Computed values

DFT-HSE06 predicts that the (010) surface of NbCo6Al5 (Cmmm) (18.3 Å film) has a net magnetic moment of 0.37 μB per atom.
DFT (LDA) gives a neutral Ti-on-Hf antisite in Hf6TiN7 (R-3) (28-atom cell, from the pure elements) (remark: doubtful: it includes the strain energy of another functional's geometry) a formation energy of 0.34 eV.
DFT-PBEsol predicts that orthorhombic Zr2IrPtSi2(100) surface (Pmn2_1, no. 31) (7.8 Å film) has a work function of 4.48 eV.
OFR2 gives AlB2-type zirconium boride (P6/mmm, no. 191) a density of states within about 0.4 eV of the Fermi level of 0.104 states/eV per atom.